DFT results

RPBE-D3//r2SCAN+rVV10 predicts that EtCOOH adsorbed on amorphous SiO2 with 2.1 OSiMe3 and 2.1 OH per nm² (coverage 0.69 per nm², intact) (remark: not checked against measurements; distant slab atoms move, so it may depend on the cell's size; one small patch, and a learned potential made the glass; the surface is metastable, as it has a lower form; at best metastable, as a reacted form is lower in r2SCAN+rVV10) has an adsorption energy (negative if bound) of -0.63 eV.